- V9Mn8Fe2 in R-3m: DFT (r2SCAN) K0 107 GPa
- Cd2TiSn2O8 in C2/m: hybrid DFT (HSE06) computed direct gap Eg^dir 3.44 eV, computed band gap in the presence of spin-orbit coupling 3.42 eV